DFT results

When TiRhPtCu (Pmmm) (at 3 GPa) is calculated with r2SCAN+D3(BJ)-ATM, the N(E) within ~0.2 eV of E_F is 0.194 states/eV per atom and the average electron speed at the Fermi level is 4.322 10⁵ m/s.
We ran BEEF-vdW on rhombohedral tantalum(IV) sulfide (TaS2) (No. 166) (uniaxially strained by -1% along [11-20]) and found that its N(E) within ~0.2 eV of E_F is 0.520 states/eV per atom, its average electron speed at the Fermi level is 5.006 10⁵ m/s, its energy relative to the unstrained structure is 0.966 meV atom⁻¹ and its tension-positive uniaxial stress is -1.424 GPa.
When tetragonal Sr2Ti2P2OF2 (No. 139) is calculated with PBEsol, the N(E) within ~0.2 eV of E_F is 0.420 states/eV per atom, the VRH shear modulus G is 48.38 GPa, the Young's modulus (Voigt–Reuss–Hill average) is 122.6 GPa, the C11 is 197.0 GPa, the C12 is 83.27 GPa and the C13 is 45.67 GPa.
We ran optB86b-vdW on hexagonal Zr6WSb2 (No. 189) and found that its N(E) within ~0.2 eV of E_F is 0.786 states/eV per atom.
When SrFe2Se4 (I4/m) (+2.4% biaxial strain in the (001) plane, other dimensions held) is calculated with v2-sregTM, the N(E) within ~0.2 eV of E_F is 0.757 states/eV per atom, the spin polarization around the Fermi energy is 22.13 % and the largest single-site spin moment (m_max) is 2.246 Bohr magnetons.
We ran r²SCAN on PdNb2Se6 (C2/m) (+1.5% biaxial strain in the (100) plane) and found that its N(E) within ~0.2 eV of E_F is 0.536 states/eV per atom.
When cubic MnCo2Al (No. 225) ((001) in-plane biaxial strain of -0.75%) is calculated with LDA, the N(E) within ~0.2 eV of E_F is 0.531 states/eV per atom, the average electron speed at the Fermi level is 1.488 10⁵ m/s, the spin polarization around the Fermi energy is 89.22 %, the largest single-site spin moment (m_max) is 2.457 Bohr magnetons, the magnetocrystalline anisotropy energy E_MCA (positive favors an easy axis) is 0.017 meV atom⁻¹ and the K_MCA (> 0 for an easy axis) is 0.254 MJ/m³.
When monoclinic AsSb (No. 12) is calculated with HSE12s, the N(E) within ~0.2 eV of E_F is 0.050 states/eV per atom.
When tetragonal AuInSn4 (No. 119) (lattice fixed to that of AuAgSn4) is calculated with BEEF-vdW, the N(E) within ~0.2 eV of E_F is 0.555 states/eV per atom.
When L21 Ni2CuSn (+4.5% shear, axes [110] and [001]) is calculated with LDA, the N(E) within ~0.2 eV of E_F is 0.535 states/eV per atom and the average electron speed at the Fermi level is 6.228 10⁵ m/s.
We ran LDA on Li8Zn (I4/mmm) (remark: doubtful: the k-mesh, or the interpolation on it, may be too coarse) and found that its N(E) within ~0.2 eV of E_F is 0.419 states/eV per atom.
We ran vdW-DF2 on hexagonal MoRuCo (No. 194) (uniaxially strained by +2.25% along [1-100], zero transverse strain) and found that its N(E) within ~0.2 eV of E_F is 0.850 states/eV per atom, its energy relative to the unstrained structure is 8.029 meV atom⁻¹ and its tension-positive uniaxial stress is 8.298 GPa.
We ran HSEsol on Mg6GaAl (P4/mmm) and found that its N(E) within ~0.2 eV of E_F is 0.352 states/eV per atom.
We ran HSE06 on rhombohedral W2GaC (No. 166) and found that its N(E) within ~0.2 eV of E_F is 0.628 states/eV per atom and its average electron speed at the Fermi level is 4.477 10⁵ m/s.
We ran rVV10 on tetragonal Zr2MnFeIr2Al2 (No. 115) and found that its N(E) within ~0.2 eV of E_F is 0.688 states/eV per atom, its spin polarization around the Fermi energy is -81.75 %, its VRH shear modulus G is 79.57 GPa, its Young's modulus (Voigt–Reuss–Hill average) is 208.5 GPa, its C11 is 296.9 GPa and its C12 is 113.2 GPa.
We ran WC on tetragonal Ti2Cu2GeSiSb2 (No. 115) (lattice fixed to that of Zr2Cu2GeSiSb2) and found that its N(E) within ~0.2 eV of E_F is 0.368 states/eV per atom.
When a sheet of WMo2ReS8 (+1% uniaxial strain along a shortest lattice vector) is calculated with PBEsol, the N(E) within ~0.2 eV of E_F is 0.553 states/eV per atom, the energy relative to the unstrained structure is 0.173 meV atom⁻¹ and the uniaxial stress as force per unit width (positive for tension) is 0.370 N/m.
When tetragonal Sc6AlSn (No. 123) (+3% shear, axes [001] and [100]) is calculated with r2SCAN+SOC, the N(E) within ~0.2 eV of E_F is 1.690 states/eV per atom, the energy relative to the unstrained structure is 3.191 meV atom⁻¹ and the τ_shear is 1.517 GPa.
We ran LDA on orthorhombic Sn4SiGe3 (No. 25) and found that its N(E) within ~0.2 eV of E_F is 0.113 states/eV per atom.
We ran LDA on tetragonal TiTaGe (No. 129) and found that its N(E) within ~0.2 eV of E_F is 0.613 states/eV per atom.
When tetragonal SrCa4Ag5 (No. 123) ((001) in-plane biaxial strain of -1%) is calculated with HISS, the N(E) within ~0.2 eV of E_F is 0.590 states/eV per atom.
When CdSe (Fm-3m) is calculated with r²SCAN, the N(E) within ~0.2 eV of E_F is 0.174 states/eV per atom and the average electron speed at the Fermi level is 3.139 10⁵ m/s.
When cubic Co7Cu (No. 225) (lattice fixed to that of Pd7Cu) is calculated with PBEsol+SOC, the N(E) within ~0.2 eV of E_F is 1.659 states/eV per atom, the largest single-site spin moment (m_max) is 1.855 Bohr magnetons and the largest orbital moment magnitude on any atom is 0.126 Bohr magnetons.
When Nb5Mn3 (P4/mmm) is calculated with LDA, the N(E) within ~0.2 eV of E_F is 0.548 states/eV per atom.
When rhombohedral Fe2Sb3 (No. 167) ((0001) in-plane biaxial strain of +1.5%) is calculated with HSE06, the N(E) within ~0.2 eV of E_F is 0.318 states/eV per atom, the spin polarization around the Fermi energy is 9.85 % and the largest single-site spin moment (m_max) is 3.086 Bohr magnetons.
When YPd5S (P4/mmm) is calculated with HSEsol, the N(E) within ~0.2 eV of E_F is 0.337 states/eV per atom.
We ran PBEsol on tetragonal TiCo5Al4 (No. 123) (uniaxially strained by +3% along [110], zero transverse strain) and found that its N(E) within ~0.2 eV of E_F is 0.517 states/eV per atom, its spin polarization around the Fermi energy is 9.74 %, its largest single-site spin moment (m_max) is 0.304 Bohr magnetons, its energy relative to the unstrained structure is 10.22 meV atom⁻¹ and its tension-positive uniaxial stress is 9.742 GPa.
We ran SCAN+rVV10 on tetragonal CdNbPt2 (No. 123) and found that its N(E) within ~0.2 eV of E_F is 0.376 states/eV per atom and its average electron speed at the Fermi level is 6.686 10⁵ m/s.
When tetragonal Hf2Pt2Co2ZnGa (No. 115) (uniaxially strained by +2.25% along [110]) is calculated with r²SCAN, the N(E) within ~0.2 eV of E_F is 0.233 states/eV per atom, the spin polarization around the Fermi energy is 92.58 % and the largest single-site spin moment (m_max) is 1.472 Bohr magnetons.
We ran MS-B86bl on cubic V4RhPt (No. 216) ((001) in-plane biaxial strain of +1.2%) and found that its N(E) within ~0.2 eV of E_F is 0.833 states/eV per atom.
We ran vdW-DF on PtRe2Se2Te4 (P-6m2) and found that its N(E) within ~0.2 eV of E_F is 0.873 states/eV per atom and its largest single-site spin moment (m_max) is 0.000 Bohr magnetons.
When trigonal Ti2NbS3Te3 (No. 156) is calculated with r2SCAN+D3(BJ) (remark: doubtful), the N(E) within ~0.2 eV of E_F is 0.603 states/eV per atom.